r2SCAN predicts that a Ga atom (bonded to 4 O; 3.99 Å from the defect) at an O vacancy holding two H (charge +2; as one H on metal and a hydroxyl; the missing O was bonded to 2 Ga and 1 Zn; nearest metals Ga at 1.9 Å, Ga at 1.9 Å, Ga at 2.9 Å, Zn at 3.0 Å and Zn at 3.3 Å) in amorphous Ga-Zn oxide (Ga:Zn = 1:2) (remark: such values missed their lab check; a learned potential made the glass) has a ⁷¹Ga NMR quadrupolar coupling parameter C_Q of -16.2 MHz and a quadrupolar asymmetry of 0.86. ωB97M-V/C-PCM//B3LYP-D4 predicts that the wet-etch step hydrolysing the Si-H bond of SiH2(GeH3)-H (SiGe cluster model) with water and assisting NH3 (microsolvated by 3 extra waters, 1 mol/L etchant, associative route) (remark: this method missed its lab check; the change with temperature is unreliable) has a per-bond log10 TST rate (rate in s⁻¹) for 1 M etchant at T = 80 °C of -3.5. DD-RSH-CAM gives substitutional P on the O site in wurtzite zinc oxide (remark: a further charge may be stable; this method missed its lab check) a most positive thermodynamically stable charge state of 7 e and a lowest stable charge state of -1 e. RPBE on rescaled r2SCAN geometries predicts that an unsupported 3.01-nm-thick nanosheet with (0001) faces, made of Ti (titanium) (space group P63/mmc, hexagonal) (at 300 K, for charge transport in the [11-20] direction in a slab of 13 atomic planes) (remark: not checked against measurements; functionals differ widely on its moments) has a ballistic conductance divided by width (Gb/W) of 23.8 G₀/nm, a ballistic conductance per unit area of 0.604 ×10¹⁵ S/m², a ballistic conductance per area normalized to the bulk value of 0.974, a conductivity normalised by its bulk value at the same constant τ of 0.871 and a majority-spin fraction of the ballistic conductance of 51 %. r2SCAN gives an O atom (bonded to 1 In and 3 Zn; 3.59 Å from the defect) at an O vacancy holding one H (charge -1; as H on metal; the missing O was bonded to 4 Zn; nearest metals Zn at 1.7 Å, Zn at 1.7 Å, Zn at 1.9 Å, Zn at 2.3 Å and Zn at 3.2 Å) in In-Zn-O in the amorphous phase (In:Zn at. ratio 1:2) (remark: such values missed their lab check; a learned potential made the glass; it may ionize in a larger cell; metals trap two of the electrons, and in HSE06 such forms are almost never as stable as charge +1) a ¹⁷O NMR quadrupolar coupling parameter C_Q of 3.26 MHz and a quadrupolar asymmetry of 0.78. HSE06 predicts that interstitial H near the interface of ZrO2/SiO2 on Si(001) (2.4 Å into the amorphous ZrO2 from interface 2, the first interface of SiO2 with ZrO2, bonded to 1 O at charge +1, bonded to 2 Zr at charge -1) (remark: one site in one model; the H stays a proton, with its electrons on the stack's own atoms) has a total spin magnetisation in charge state 0 of 1 μ_B, a minimum bond length at the H atom (H–O bond), charge state 0 of 0.961 Å, an IAO atomic charge of H for the defect in charge state 0 of 0.39 e and a peak single-atom spin from Hirshfeld population analysis, on Zr, in the 0 charge state of 0.38 μ_B. ωB97M-V/SMD//B3LYP-D4 gives the aqueous etch step in which HF2⁻ breaks the Si-O bond of the Sn-silicate cluster SiF3-OSn(OH)3 (microsolvated by 3 extra waters, 1 mol/L etchant, associative route) (remark: this method missed its lab check; the change with temperature is unreliable; another path, with a much lower barrier, may be taken instead; the metal has fewer neighbors than in many solids, so may react far more easily than its film; the metal may hold too few waters; forms with a further bridge, which can be much lower, were left out) a Gibbs free energy of activation ΔG‡ at 80 °C for the greatest climb from the reactants or any previously reached minimum of 28.3 kJ/mol and a per-bond log10 TST rate (rate in s⁻¹) for 1 M etchant at T = 80 °C of 8.7. PBEsol ΔSCF on r2SCAN+rVV10 geometries predicts that a surface O atom (bonded to 2 Hf, and to Zn of the adsorbate; 0.7 Å below the adsorbate-free surface's top heavy atom; one of 2 alike) beside the adsorbed product of the step O-H* + ZnEt2 → O-ZnEt* + C2H6 on hydroxylated (001) surface of monoclinic HfO2 with 7.6 bridging OH groups per nm² (adsorption density 0.95 nm⁻²) (remark: its lab check passed, but had no case like this; the product may have lower forms) has an O 1s binding energy (referenced to the vacuum level of the adsorbate-free surface, calibrated to one measured line) of 534.97 eV and a ΔEB(O 1s) relative to the substrate line of -0.43 eV. B3LYP-D4/C-PCM predicts that the first transition state (TS1) along the pathway by which H3PO4 breaks the Si–O bond of Si(OH)3-OSi(OH)3 (a cluster representing SiO2) in water (4 further explicit waters, etchant at 1 mol/L, associative path; at this point: Si-O forms and H transfer) has a Si(central)–O(leaving) bond length of 1.626 Å, an absolute value of the imaginary frequency of 146 1/cm, a Si···O distance for the bond being formed of 2.290 Å and an angle θ between the incipient bond and the bond to the leaving group (LG) of 84 degrees. HSE06 predicts that a Na interstitial defect next to a Zn substitutional in c-silicon (net charge 0, electron spin 1/2, roughly Cs local symmetry) (remark: probably depends on the cell's size) has a spin population summed over all Na atoms of 0.02 electrons, a spin population summed over all Si atoms of 0.89 electrons and a spin population summed over all Zn atoms of 0.10 electrons. HSE06 at r2SCAN's lattice gives substitutional Mn on the Ga site next to substitutional Li on the Ga site in wurtzite gallium nitride (charge 0, Cs symmetry, local vibrational mode: the highest of 7, mostly of atoms other than the defect's Li) a harmonic frequency ω of 798 1/cm. HISS predicts that substitutional Re on the Ti site in tetragonal STO (space group I4/mcm, tetragonal) (net magnetization 1 μB (q = +2), 2 μB (q = +1)) (remark: depends on the cell's size; may include a distortion of the host itself; this method missed its lab check) has an E(2+/+) - E_VBM of 2.60 eV and an E_CBM - E(2+/+) of 1.46 eV.